formula & case & method & remark & result \\
\hline
O adatom on a freestanding GaSe monolayer & - & rev-vdW-DF2 & - & stable charge state at midgap Fermi level 0.00 e \\
non-crystalline In–Ga–Zn oxide with [In]:[Ga]:[Zn] = 5:1:3 & H atom (neighbours Zn at 1.64 Å (which has 3 O), In at 2.33 Å (5 O); nearest O at 2.73 and 2.73 Å) at an O vacancy holding one H (charge +1; as H on metal; the missing O was bonded to 2 In and 2 Zn; nearest metals Zn at 1.7 Å, In at 2.5 Å, In at 2.7 Å, Zn at 2.8 Å and Ga at 3.1 Å) & LAK on r2SCAN geometries & such values missed their lab check, which had only other elements; a learned potential made the glass; includes a lasting rearrangement of the glass & electric quadrupole coupling constant C_Q of the ²H nucleus 0.048 MHz; quadrupolar asymmetry parameter η$_Q$ 0.02 \\